DFT results

SrPbSnI₆ (space group R3m, No. 160) / rev-vdW-DF2 / formation energy: -0.93 eV atom⁻¹
SrY₃Pd₄ (space group Im3̄m, No. 229), wavelength: 633, thickness: 10 / PBEsol, from the optical spectrum / plasma frequency of the conduction electrons: 5.67 eV
CaScO2 (space group R-3m) / r²SCAN / total magnetic moment per atom: 0.00 μB per atom
Sn(TeO3)2 (space group P21), wavelength: 1064 / at 1064 nm, r²SCAN carried to HSE06's gap by Miller's rule / maximum phase-matched effective nonlinear coefficient at 1064 nm: 2.62 pm/V / d_eff²/n³ for phase-matched SHG at 1064 nm: 0.91 pm²/V² / powder SHG coefficient at 1064 nm: 4.86 pm/V / largest second-harmonic d coefficient for all-parallel polarisations at a fundamental wavelength of 1064 nm: 6.12 pm/V